the 180° domain wall on (10-10) in R3c LiTaO3, the X wall, at -1% biaxial strain across the polar axis; r2SCAN meta-GGA; δ_DW (2ξ of tanh profile): 2.1 Å